DFT results

Within r2SCAN, nickel diffusion via vacancies in CuAl2 (I4/mcm, tetragonal) (on Al's site, paired with a vacancy of Al) is found to have a magnetic moment of Ni at the transition state of 0.0 μ_B, a V_rel (saddle point) of -3.7 Å³, a shortest Ni-Al interatomic distance at the saddle point of 2.27 Å and a shortest Ni-Cu interatomic distance at the saddle point of 2.46 Å. Within r2SCAN, nickel diffusion via vacancies in Zr (P6_3/mmc, hexagonal) (on Zr's site, paired with a vacancy of Zr) is found to have a magnetic moment of Ni at the transition state of 0.0 μ_B, a V_rel (saddle point) of -19.4 Å³ and a shortest Ni-Zr interatomic distance at the saddle point of 2.53 Å. Within r2SCAN, nickel diffusion via vacancies in WSi2 (I4/mmm, tetragonal) (on W's site, paired with a vacancy of W) is found to have a magnetic moment of Ni at the transition state of 0.0 μ_B, a V_rel (saddle point) of 6.5 Å³, a shortest Ni-Si interatomic distance at the saddle point of 2.29 Å and a shortest Ni-W interatomic distance at the saddle point of 2.86 Å. Within r2SCAN, Ni_Ru at the unstable stacking fault (USF) of the [001](110) slip system in RuAl (Pm-3m, cubic) (remark: this method probably overstates the magnetism) is found to have a m_Ni at the fault-plane nearest site of 0.05 μ_B and a magnetic moment of the nickel atom at a site remote from the fault plane of 0.01 μ_B. Within r2SCAN, nickel at an interstitial site (Ni_i) in Ti5Si3 (P6_3/mcm, hexagonal) (remark: a lower electronic state may exist) is found to have a Ni site moment, m(Ni) of 0.0 μ_B, a defect relaxation volume of 10.7 Å³ and a d_min(Ni-Ti) of 2.17 Å.